DFT results

rev-vdW-DF2 predicts that pseudomorphic Al on clean MgO(100) (remark: the same calculation in r2SCAN+rVV10 missed its lab check on wetting) has a per-atom energy of deposited monolayer 1 relative to the unstrained bulk metal (negative if the film wets the substrate) of 0.78 eV, a per-atom energy of added monolayer 2 with the unstrained bulk metal as zero of 0.12 eV, a surface energy change Δγ at 1 ML, with the film metal referenced to its bulk of 1.43 J/m^2 and a binding energy per atom of the first monolayer relative to free atoms (positive = bound) of 2.56 eV.

PBE0-D3(BJ)//ωB97X-D3(BJ) predicts that the gas-phase dissociative electron attachment e⁻ + SiCpCl3 → SiCl3 + Cp⁻ (remark: not checked against measurements) has a thermodynamic energy threshold E<sub>thr</sub> at 0 K of 1.33 eV.

scalar-relativistic LDA gives an isolated pair of neutral Be and In atoms (lowest electronic state found, relative to the separate atoms) (remark: not checked against measurements) an interaction energy at a separation of 0.4 Å of 790.5 eV, an interaction energy at a separation of 0.45 Å of 580.2 eV, an interaction energy at a separation of 0.5 Å of 438.6 eV, an interaction energy at a separation of 0.6 Å of 263.4 eV, an interaction energy at a separation of 0.7 Å of 158.5 eV and an interaction energy at a separation of 0.8 Å of 96.69 eV.

RPBE//rev-vdW-DF2 gives PF<sub>3</sub>-covered Mo(110) (periodic surface cell of 1.12 square nanometres) a mean adsorption energy per adsorbate at 6.2 per nm² (negative values mean binding) of -0.27 eV.